Simulation summary

DFT-PBEsol run on anatase TiO2 with 3 Te for Ti in 8 formula units, one quasi-random cell, stress-free, space group P1, the ideal anatase cell's axes a ≤ b (remark: not checked against measurements; the anatase cell is partly reconstructed) finished: a-axis lattice constant = 3.655 Å, b lattice parameter = 3.836 Å, lattice parameter c = 11.150 Å, V/Z = 38.47 Å³, max. cell-angle deviation from 90° = 9.5 °
DFT-r2SCAN run on Rh in Fm-3m, freestanding 0.76-nm-thick (100)-oriented thin film, 4 atomic layers, with 6.9 H atoms/nm² adsorbed in an ordered layer on the top face, 300 K, current along [001] (remark: not checked against measurements; magnetic here, unlike the bulk, perhaps spuriously; functionals differ widely on its moments) finished: width-normalized ballistic conductance = 15.5 G₀/nm, Sharvin conductance per unit cross section GSh/A = 1.58 ×10¹⁵ S/m², ballistic conductance per area normalized to the bulk value = 0.662, conductivity relative to bulk at the same constant relaxation time = 0.395, majority-spin fraction of the ballistic conductance = 38 %, ballistic conductance relative to the clean film along the same crystal direction = 0.889
DFT-PBEsol run on α-Al2O3(0001)-supported Zn_6 cluster (bare support), lowest form found, unreacted with the surface (remark: the same calculation in r2SCAN+rVV10 missed its lab check; the flat form isn't level) finished: cluster binding energy per atom vs. separated adatoms on the surface (positive = bound) = 0.71 eV, dissociation energy for loss of one atom as an isolated adatom = 1.46 eV, E_form per atom (vs. bulk metal) = 0.58 eV, binding energy per atom relative to free atoms (positive = bound) = 1.00 eV, dissociation energy into adsorbed 4-atom and 2-atom clusters = 1.99 eV, dissociation energy into adsorbed 3-atom and 3-atom clusters = 2.31 eV
r²SCAN+rVV10 run on Ni/1T-PtS2 monolayer with one upper-face S monovacancy (one Ni atom, no substrate), where it lands from above (remark: this method missed its lab check) finished: z coordinate relative to the sheet's mid-plane = 1.26 Å
DFT-PBEsol run on t-ZrO2 (P42/nmc), clamped to the polar phase's (101) plane at -3% biaxial strain, in its own lowest orientation (remark: not checked against measurements) finished: direction-averaged optical permittivity = 5.57
scalar-relativistic Hartree-Fock run on Ga–Au pair (neutral atoms, isolated), lowest electronic state found, spin-unrestricted (remark: unlike r2SCAN's) finished: excess of α over β electrons at an interatomic distance of 1.3 Å = 2
ωB97M-V/C-PCM//B3LYP-D4 with no outer waters run on the aqueous equilibrium [VO2(OH)2]⁻ + HF ⇌ [VO2F(OH)]⁻ + H2O (remark: not checked against measurements, and ωB97M-V/SMD's mean absolute error on binding constants is 8.1 log units) finished: decimal logarithm of the equilibrium constant K at 25 °C = 8.3
CCSD(T)//ωB97X-D3(BJ) run on gaseous AlBr3(NHMe2), name: tribromo(dimethylamine)aluminium (remark: not checked against measurements) finished: first vertical ionization energy = 10.06 eV, ionization energy (adiabatic) = 9.45 eV, adiabatic electron affinity Eea = 0.02 eV, vertical detachment energy (VDE) of the anion = 1.74 eV